When ordered Hf0.75Zr0.25O2 (space group P-42m, No. 111) (+0.5% biaxial strain in the (001) plane) is calculated with DFT (PBEsol), the m_e* is 0.83 mₑ.

When TiSiSe4 (space group P2, No. 3) is calculated with LDA+U (remark: doubtful: it relaxed to a cell whose proportions differ from the given one's by over 8%), the m_e* is 0.88 mₑ.

We ran LAK on ZrSn3S4Se4 (space group P3m1) (+2.4% biaxial strain in the (0001) plane, other dimensions held) and found that its m_e* is 0.60 mₑ.

When ordered Ba0.5Ca0.5WO4 (space group I-4, No. 82) (at 15 GPa) is calculated with DFT (PBE), the m_e* is 2.27 mₑ.

We ran DFT (PBE) on NaAlH4 (space group I-4m2) (remark: doubtful) and found that its m_e* is 0.49 mₑ.

When ordered Ge0.5Si2.5N4 (space group I-4, No. 82) (+4.5% biaxial strain in the (100) plane) is calculated with DFT (PBEsol), the m_e* is 0.58 mₑ.

When BP (space group P-6m2) is calculated with LDA (VWN), the m_e* is 0.32 mₑ. In experiments on BP (zincblende, F-43m), the electron mass is 0.67 m_e (300 K).

When ordered Cd0.5Zn0.5Te (space group R3m, No. 160) (+2% biaxial strain in the (0001) plane) is calculated with DFT (PBE), the m_e* is 0.06 mₑ.

When Na2La2Zr3O10 (space group I4/mmm, No. 139) (at 2 GPa) is calculated with DFT (PBEsol), the m_e* is 0.79 mₑ.

When Pb2SbBr (space group P3m1, No. 156) (+0.75% biaxial strain in the (0001) plane) is calculated with DFT (r2SCAN), the m_e* is 0.38 mₑ.

We ran DFT (r2SCAN) on 3R-CuAlO2 and found that its m_e* is 0.72 mₑ.

We ran DFT (LDA) on Ba2ZnBiSb (space group Ima2) (+1.2% biaxial strain in the (100) plane) and found that its m_e* is 0.76 mₑ.

We ran DFT (r2SCAN) on Mo2S2SeTe (space group P3m1) and found that its m_e* is 0.59 mₑ.

When ordered ScIn0.5Ga0.5O3 (space group Cm, No. 8) (+1.5% uniaxial strain along [010], other dimensions held) is calculated with DFT (r2SCAN), the m_e* is 0.46 mₑ.

When ordered In0.2Al0.8P0.5Sb0.5 (space group Cm, No. 8) (+4.5% uniaxial strain along [010], other dimensions held) is calculated with DFT (PBE), the m_e* is 0.10 mₑ.

When WMo3Te8 (space group P-6m2) is calculated with rev-vdW-DF2, the m_e* is 0.54 mₑ.